Computed values

derived from the RPA on the spins' coupling (on r2SCAN+U's orbitals) gives serrabrancaite (MnPO₄·H₂O) an abs(EFM − E(lowest non-FM order)) in the RPA of 14 meV per magnetic atom.